When a (100) film of silica (SiO2) (thickness t ≈ 8 Å) is calculated with HSE06, the calculated band-gap energy is 7.38 eV.

When the (010) facet of orthorhombic zinc monoantimonide (t_film = 3.8 Å) is calculated with PBE0@PBE, the VBM depth below vacuum is 5.33 eV.

We ran PBEsol on intermetallic CoIr2 (#15) (remark: doubtful) and found that its highest spin magnetic moment among all atomic sites is 0.275 μB.

When N_S (site 3 of 4) in ordered W0.5Mo0.5SSe (#6) (N doping level: 12.5%) is calculated with PBE+D3(BJ) (remark: doubtful), the net magnetic moment of the simulation cell (spin only) is 0.103 μB and the highest spin magnetic moment among all atomic sites is 0.017 μB.

When the (100) facet of ordered Cd0.2Hg0.8Te (#119) (t_film = 9.4 Å) is calculated with PBEsol+D3, the VBM depth below vacuum is 5.09 eV.

When ordered RuGe0.75Si0.25 (#146) is calculated with r2SCAN0 (remark: doubtful), the calculated widest DOS gap near the Fermi level E_F is 1.530 eV and the calculated energy gap between occupied and unoccupied states is 1.530 eV.

We ran LDA on V_As⁰ in orthorhombic arsenic (24 atoms per supercell) and found that its average DOS within approximately ±0.4 eV of the Fermi level is 0.224 states/eV per atom.

When a neutral O vacancy (site 2 of 2) in HfZrGe2O8 (C2) (24-atom cell) is calculated with HSE06@PBE, the calculated widest DOS gap near the Fermi level E_F is 4.051 eV and the calculated energy gap between occupied and unoccupied states is 4.051 eV.

When the (010) surface of Si2N2O (Cmc21) (5.5 Å film) is calculated with HSE06@PBE, the calculated band-gap energy is 4.08 eV.

When the (100) surface of LaCuSbO (P4/nmm) (4.1 Å film) is calculated with PBE, the surface energy σ is 0.59 J m⁻².

We ran PBEsol on Si_In in scandium indium gallium nitride (Sc3InGa2N6) (#8) (1/4 substitution) and found that its calculated widest DOS gap near the Fermi level E_F is 1.349 eV and its calculated energy gap between occupied and unoccupied states is 0.000 eV.

When the (010) surface of ZrTiO4 (P21/m) (5.4 Å film) is calculated with WC (remark: doubtful: it includes the strain energy of another functional's geometry), the surface energy σ is 1.22 J m⁻².

When yttria (Y2O3) (#191) is calculated with PBEsol, the lattice parameter a is 5.889 Å and the c-axis lattice parameter is 3.024 Å.

When a sheet of claudetite (arsenic(III) oxide) (#14) (1 monolayer) is calculated with PBE+D3(BJ), the EA is 1.87 eV.

We ran PBE on Te_Ge⁰ in a sheet of gallium germanium telluride (GaGeTe) (24 atoms per supercell) (remark: doubtful) and found that its work function φ is 4.01 eV.

When V_Sb⁰ (site 1 of 2) in CdSb2TiS6 (#146) (30 atoms per supercell) is calculated with r2SCAN, the calculated widest DOS gap near the Fermi level E_F is 0.308 eV and the calculated energy gap between occupied and unoccupied states is 0.000 eV.